Simulation summary

Compound & Case & Functional & Remark & min. Ni-Si bond distance [Å] & Largest bonded Ni–Si distance [Å] & Ni–F bond length to the adsorbate [Å] \\
\hline
bare NiSi(010), in the setting Pnma, whose b is the shortest axis & surface Ni atom (bonded to 4 Si, and to F of the adsorbate; 0.1 Å above the adsorbate-free surface's top heavy atom) beside intact adsorbed SF4, coverage 0.89 per nm² & r2SCAN+rVV10 & the thin slab distorts; the surface is metastable, as it has a lower form; at best metastable, as a reacted form is lower & 2.22 & 2.36 & 2.05 \\